1. ordered Sn0.5Ge0.5 (#115), neutral V_{Ge} defect (next to 4 Sn), 32-atom simulation cell: EV93 DOS near E_F (about ±0.4 eV) 0.216 states/eV per atom
2. Zr5In2Sn (I4/mcm), Pb substituting for In, 1 in 8: SG4 DOS near E_F (about ±0.4 eV) 1.126 states/eV per atom
3. MgLa2CBi (#123), neutral B_{i} defect, 40-atom simulation cell: DFT-HSE06 DOS near E_F (about ±0.4 eV) 0.326 states/eV per atom
4. Sc3Co2Pd (#123): DFT-PBEsol DOS near E_F (about ±0.4 eV) 0.564 states/eV per atom, spin polarization P close to the Fermi level 9.68 %, highest spin magnetic moment among all atomic sites 0.526 μ_B
5. RuBi2O6 (#12): r2SCAN+SOC DOS near E_F (about ±0.4 eV) 0.281 states/eV per atom
6. Mn5FeCo6 (#65), neutral V_{Mn} defect (site 1 of 3), 36-atom simulation cell: r2SCAN+rVV10 DOS near E_F (about ±0.4 eV) 0.697 states/eV per atom, spin polarization P close to the Fermi level 28.26 %, cell spin magnetic moment 81.49 μ_B, highest spin magnetic moment among all atomic sites 3.287 μ_B
7. Nb5Si3 (#193), As_{Si} defect, 1 of 12 replaced: r2SCAN+SOC DOS near E_F (about ±0.4 eV) 0.575 states/eV per atom
8. As3S2 (#12): HSE06+D3(BJ) DOS near E_F (about ±0.4 eV) 0.305 states/eV per atom
9. Y3Ir2Pd (#12), Cd_{Pd} defect, 1 of 4 replaced: TM DOS near E_F (about ±0.4 eV) 0.502 states/eV per atom
10. MgSc3Pt2 (#26), neutral Mg_{Pt} defect (next to 4 Mg and 5 Sc), 24-atom simulation cell: HSE03 DOS near E_F (about ±0.4 eV) 0.645 states/eV per atom
11. Zr8Zn7Cu (#227), well-separated dopants: DFT-PBEsol DOS near E_F (about ±0.4 eV) 0.672 states/eV per atom
12. VTiCN (R3m), P substituting for N (next to 6 Ti), 1 in 8: DFT-r2SCAN DOS near E_F (about ±0.4 eV) 0.490 states/eV per atom
13. La3Y3ScSe8 (#166): DFT-HSE06 DOS near E_F (about ±0.4 eV) 0.406 states/eV per atom
14. Ni3In7 (Im-3m), Pb substituting for In (4-fold site), 1 in 28: DFT-PBEsol DOS near E_F (about ±0.4 eV) 0.276 states/eV per atom
15. Sr2Ti2Sb2OF2 (I4/mmm), Sn substituting for Sb, 1 in 8: rev-vdW-DF2 DOS near E_F (about ±0.4 eV) 0.350 states/eV per atom
16. ZrNbCu2Si4 (#99), Ti_{Zr} defect, 1 of 4 replaced: WC DOS near E_F (about ±0.4 eV) 0.229 states/eV per atom
17. Hf5In (#123): DFT-HSE06 DOS near E_F (about ±0.4 eV) 0.751 states/eV per atom
18. pyrite-type CoSe2: DFT-PBEsol DOS near E_F (about ±0.4 eV) 0.714 states/eV per atom
19. YRh4Ga2Al (#166), neutral Al_{Rh} defect (14-fold site), 32-atom simulation cell: SOGGA DOS near E_F (about ±0.4 eV) 0.423 states/eV per atom
20. CrCo2Ga (#123), neutral H_{i} defect, 32-atom simulation cell: DFT-PBEsol DOS near E_F (about ±0.4 eV) 0.837 states/eV per atom
21. WAs2 (#12), Co_{W} defect, 1 of 12 replaced: HSE12 DOS near E_F (about ±0.4 eV) 0.253 states/eV per atom
22. Ni2CuAl3 (#11): HISS DOS near E_F (about ±0.4 eV) 0.203 states/eV per atom
23. xifengite (Fe5Si3), Pd_{Si} defect, with 16.7% palladium: AM05 DOS near E_F (about ±0.4 eV) 0.854 states/eV per atom, spin polarization P close to the Fermi level -42.86 %, cell spin magnetic moment 18.92 μ_B, highest spin magnetic moment among all atomic sites 2.474 μ_B
24. ordered Hf0.5Zr0.5TaSe4 (#12): BEEF-vdW DOS near E_F (about ±0.4 eV) 0.389 states/eV per atom
25. La2RhBi4 (#115), Si_{Bi} defect (site 2 of 3), 1 of 16 replaced: DFT-PBEsol DOS near E_F (about ±0.4 eV) 0.721 states/eV per atom
26. Fe3PtNi12 (#47): DFT-r2SCAN DOS near E_F (about ±0.4 eV) 0.769 states/eV per atom, spin polarization P close to the Fermi level -61.82 %, highest spin magnetic moment among all atomic sites 3.191 μ_B
27. Nb4W3 (#166), Mo_{Nb} defect (next to 5 Nb and 3 W), 1 of 16 replaced: DFT-HSE06 DOS near E_F (about ±0.4 eV) 0.662 states/eV per atom
28. Ti2PtNiAl2 (#187), neutral Ti_{Pt} defect, 36-atom simulation cell: HSEsol DOS near E_F (about ±0.4 eV) 0.517 states/eV per atom
29. Y3ScIr4 (P4/mmm), neutral Ir-on-Sc antisite, 32-atom cell: DFT-r2SCAN DOS near E_F (about ±0.4 eV) 0.500 states/eV per atom
30. Mo3Ge4Si2 (#12), neutral V_{Mo} defect (next to 5 Ge and 5 Si), 27-atom simulation cell: optB88-vdW DOS near E_F (about ±0.4 eV) 0.208 states/eV per atom
31. ZrNiBi (#51): vdW-DF2 DOS near E_F (about ±0.4 eV) 0.705 states/eV per atom
32. Y2ZnSn (#2), As_{Sn} defect, 1 of 8 replaced: BEEF-vdW DOS near E_F (about ±0.4 eV) 0.930 states/eV per atom